DFT results

Calculations on the CuP$_{4}$ (010) surface (P2$_{1}$/c) (slab thickness = 9.7 Å) with DFT-r2SCAN yield an avg. NN distance r$_{NN}$ of 2.224 Å, a slab thickness between the outermost nuclei of 8.887 Å and a closest atom–atom distance of 2.144 Å.